Simulation summary

[r²SCAN on r²SCAN+rVV10 geometries] Si(100)-(2×1), with one H on each dimer atom, Ni atom (in C8H18N2Ni; bonded to H and 2 N, and to 2 Si of the surface) of the adsorbed product of the step Si-H* + Ni(iPr-amd)2 → Si-Ni(iPr-amd)* + HiPr-amd (iPr-amd = N,N'-diisopropylacetamidinato), coverage 0.85 per nm² (remark: the product may have lower forms): Bader atomic charge q(Ni) in the electronic ground state = 0.35 e, final-state partial charge on Ni from Bader analysis, including the charge of the core hole = 0.50 e, Bader electron gain ΔN of the adsorbate in response to core ionization (overestimates the transferred charge) = 0.58
[r²SCAN on r²SCAN+rVV10 geometries] bare Ni(111), surface Ni atom (bonded to 9 Ni, and to Mo of the adsorbate; 0.1 Å below the adsorbate-free surface's top heavy atom) beside reacted MoO2Cl2 (split into ClMoO2 (on Ni) and Cl (on Ni)), coverage 1.20 per nm² (remark: other products may be lower): Bader atomic charge q(Ni) in the electronic ground state = -0.27 e, final-state partial charge on Ni from Bader analysis, including the charge of the core hole = -0.07 e, ground-state spin moment on the nickel atom = 0.35 μ_B, local spin moment of Ni in the presence of the core hole = -0.01 μ_B